First-principles data

[DFT-r2SCAN] Cu2Ga2TeS3 [C2]: rms displacement at 298 K (Te, a) = 0.094 Å, rms displacement at 298 K (Te, b) = 0.088 Å, rms displacement at 298 K (Te, c) = 0.092 Å, rms displacement at 298 K (S, a) = 0.090 Å, rms displacement at 298 K (S, b) = 0.090 Å, rms displacement at 298 K (S, c) = 0.091 Å
[r2SCAN+rVV10] MgHgSn2As4 [I-4]: rms displacement at 298 K (As, c) = 0.115 Å, rms displacement at 298 K (As, perpendicular to c) = 0.111 Å
[DFT-r2SCAN] IrAsS [Pca21]: rms displacement at 298 K (S, a) = 0.056 Å, rms displacement at 298 K (S, b) = 0.056 Å, rms displacement at 298 K (S, c) = 0.056 Å
[r2SCAN+rVV10] Cd2ZrF8·6H2O [C2/c]: rms displacement at 298 K (O, a) = 0.138 Å, rms displacement at 298 K (O, b) = 0.131 Å, rms displacement at 298 K (O, c) = 0.124 Å, rms displacement at 298 K (H, a) = 0.179 Å, rms displacement at 298 K (H, b) = 0.178 Å, rms displacement at 298 K (H, c) = 0.168 Å
[r2SCAN+rVV10] K2LiTiAs2 [Ibam]: rms displacement at 298 K (K, a) = 0.137 Å, rms displacement at 298 K (K, b) = 0.133 Å, rms displacement at 298 K (K, c) = 0.137 Å, rms displacement at 298 K (Li, a) = 0.128 Å, rms displacement at 298 K (Li, b) = 0.142 Å, rms displacement at 298 K (Li, c) = 0.139 Å
[DFT-r2SCAN] Mg2CdZnS4 [I-42m]: rms displacement at 298 K (S, c) = 0.102 Å, rms displacement at 298 K (S, perpendicular to c) = 0.103 Å
[r2SCAN+U] Ni2PdO4 [Cmmm]: rms displacement at 298 K (O, a) = 0.074 Å, rms displacement at 298 K (O, b) = 0.071 Å, rms displacement at 298 K (O, c) = 0.069 Å
[r2SCAN+rVV10] Ca3BiN [P63/mmc]: rms displacement at 298 K (Ca, c) = 0.116 Å, rms displacement at 298 K (Ca, perpendicular to c) = 0.100 Å, rms displacement at 298 K (Bi, c) = 0.128 Å, rms displacement at 298 K (Bi, perpendicular to c) = 0.097 Å, rms displacement at 298 K (N, c) = 0.098 Å, rms displacement at 298 K (N, perpendicular to c) = 0.095 Å
[DFT-r2SCAN] Zn2OSe [I-42d]: rms displacement at 298 K (Zn, c) = 0.096 Å, rms displacement at 298 K (Zn, perpendicular to c) = 0.099 Å, rms displacement at 298 K (O, c) = 0.084 Å, rms displacement at 298 K (O, perpendicular to c) = 0.086 Å, rms displacement at 298 K (Se, c) = 0.090 Å, rms displacement at 298 K (Se, perpendicular to c) = 0.088 Å
[DFT-r2SCAN] Zn3SeS2 [Cc]: rms displacement at 298 K (S, a) = 0.091 Å, rms displacement at 298 K (S, b) = 0.091 Å, rms displacement at 298 K (S, c) = 0.093 Å
[DFT-r2SCAN] V2B3 [Cmcm]: rms displacement at 298 K (V, a) = 0.046 Å, rms displacement at 298 K (V, b) = 0.046 Å, rms displacement at 298 K (V, c) = 0.047 Å, rms displacement at 298 K (B, a) = 0.061 Å, rms displacement at 298 K (B, b) = 0.055 Å, rms displacement at 298 K (B, c) = 0.053 Å
[r2SCAN+rVV10] Ba4HfAs4 [P42/nmc]: rms displacement at 298 K (Ba, c) = 0.130 Å, rms displacement at 298 K (Ba, perpendicular to c) = 0.120 Å, rms displacement at 298 K (Hf, c) = 0.093 Å, rms displacement at 298 K (Hf, perpendicular to c) = 0.097 Å, rms displacement at 298 K (As, c) = 0.130 Å, rms displacement at 298 K (As, perpendicular to c) = 0.115 Å